Calculated properties

With DFT-PBEsol, we obtain for Ga$_{3}$PAs$_{2}$ in P6$_{3}$mc, hexagonal (+1.6% (10-10) biaxial strain) a c lattice constant of 19.79 Å, a mass per unit volume of 4.844 g/cc, an average nearest-neighbor distance of 2.415 Å, a minimum first-shell distance around P of 2.394 Å, a first-shell P bond distance (max.) of 2.415 Å and a strain component in the direction normal to (10-10) of -0.895 %.
Calculations on BaCrSb$_{2}$ in I4/mmm, tetragonal (external pressure of 2 GPa) with DFT-PBE yield a cell volume per atom of 28.9 Å^3/atom.